Computed values

At the rev-vdW-DF2 level, Al/Co-terminated CoAl(110) with adsorbed CNH2 shows a net Bader charge of the adsorbate of -0.54 e, a ΔΦ (after minus before adsorption) at one adsorbate per 0.91 nm² of -0.86 eV and a maximum harmonic vibrational wavenumber of the adsorbate of 3503 cm-1.
At the rev-vdW-DF2 level, CHOH adsorbed on Ni(111) shows a net Bader charge of the adsorbate of -0.23 e, a ΔΦ (after minus before adsorption) at one adsorbate per 0.85 nm² of -0.22 eV and a maximum harmonic vibrational wavenumber of the adsorbate of 3499 cm-1.
At the rev-vdW-DF2 level, Ru(cyclo[C(CH2CH3)CCHCHCH])(dmpd) adsorbed on Ru(10-15) (dmpd: 2,4-dimethylpentadienyl) shows a net Bader charge of the adsorbate of -0.80 e, a ΔΦ (after minus before adsorption) at one adsorbate per 1.69 nm² of -0.82 eV and a maximum harmonic vibrational wavenumber of the adsorbate of 3077 cm-1.
According to rev-vdW-DF2, atomic Cl adsorbed on Si-terminated tetragonal MoSi2(112) precovered with 7.3 N per nm² (1.24 nm² cell) (remark: the surface itself rearranges; the layer has a lower arrangement that the search missed; may include a further rebuilding of the surface) has a net Bader charge of the adsorbate of -0.73 e, a work function change upon adsorption, ΔΦ of 0.29 eV and a maximum harmonic vibrational wavenumber of the adsorbate of 340 cm-1.